Calculated properties

C<sub>5</sub>H<sub>10</sub>CuO<sub>6</sub>(100) surface (P2<sub>1</sub>) (terminated by H (out of CuH<sub>2</sub>) over O (out of CO), H (out of HO), O (out of HO), HO, C (out of CO), O, H, CuH (out of CuH<sub>2</sub>) and H, from the bulk band edges) was studied in r2SCAN+rVV10, where its conduction band minimum below the vacuum level equals 4.13 eV.
C<sub>14</sub>H<sub>20</sub>CoCuN<sub>4</sub>O<sub>12</sub>(100) surface (P-1) (terminated by O over H and HO, from the bulk band edges) was studied in HSE06 hybrid DFT, where its conduction band minimum below the vacuum level equals 3.69 eV.
Within HSE06 hybrid DFT, GaAlO<sub>3</sub>(010) surface (Pna2<sub>1</sub>) (terminated by 2 O over Ga, from the bulk band edges) is found to have a conduction band minimum below the vacuum level of 3.66 eV.
Within HSE06 hybrid DFT, the (100) surface of MgHg2S3 (Imm2) (ending in MgHg2S3 over MgHg2S3, from the bulk band edges) is found to have a conduction band minimum below the vacuum level of 4.81 eV.
The (102) surface of HfZrO4 (P21) (ending in ZrO over HfO, from the bulk band edges) was studied in r2SCAN meta-GGA, where its conduction band minimum below the vacuum level equals 2.30 eV.
Within HSE06 hybrid DFT, the (001) surface of Cu3In2GaSe6 (C2) (ending in CuInSe over Se, from the bulk band edges) is found to have a conduction band minimum below the vacuum level of 4.65 eV.
ordered MgTe<sub>0.75</sub>S<sub>0.25</sub>(100) surface (Pmn2<sub>1</sub>) (terminated by Mg<sub>2</sub>TeS over Mg, from the bulk band edges) was studied in r2SCAN+rVV10, where its conduction band minimum below the vacuum level equals 2.94 eV.
Within r2SCAN+rVV10, the (100) surface of HgCdSe2 (Pmn21) (ending in HgCdSe2 over HgCdSe2, from the bulk band edges) is found to have a conduction band minimum below the vacuum level of 5.46 eV.
Within r2SCAN meta-GGA, double perovskite Sr<sub>2</sub>SmSbO<sub>6</sub>(001) surface (terminated by O over 2 Sr, from the bulk band edges) (remark: 4f levels left out) is found to have a conduction band minimum below the vacuum level of -0.05 eV.
scandium(III) sulfide(10-11) surface (R-3) (terminated by a half-occupied layer of Sc over S and S, from the bulk band edges) was studied in r2SCAN meta-GGA, where its conduction band minimum below the vacuum level equals 4.07 eV.
ZnIrF<sub>6</sub>(0001) surface (R-3) (terminated by a half-occupied layer of Zn over 3 F, from the bulk band edges) was studied in r2SCAN meta-GGA, where its conduction band minimum below the vacuum level equals 7.39 eV.
SrZnNiF<sub>6</sub>(10-11) surface (P-31c) (terminated by F over F and Ni, from the bulk band edges) was studied in r2SCAN+U, where its conduction band minimum below the vacuum level equals 2.24 eV.
Within r2SCAN meta-GGA, the (100) surface of BaZnPF (P4/nmm) (ending in BaZnPF over BaZnPF, from the bulk band edges) is found to have a conduction band minimum below the vacuum level of 2.87 eV.
titanium triselenide(10-1) surface (P2<sub>1</sub>/m) (terminated by Se over 2 Se, from the bulk band edges) was studied in HSE06 hybrid DFT, where its conduction band minimum below the vacuum level equals 4.48 eV.
mullite-type Bi<sub>2</sub>Al<sub>4</sub>O<sub>9</sub>(021) surface (terminated by O over AlO, from the bulk band edges) was studied in r2SCAN meta-GGA, where its conduction band minimum below the vacuum level equals 3.15 eV.
CuSiF<sub>6</sub>·4H<sub>2</sub>O(010) surface (P2<sub>1</sub>/c) (terminated by H over H and O, from the bulk band edges) was studied in r2SCAN+rVV10, where its conduction band minimum below the vacuum level equals 4.17 eV.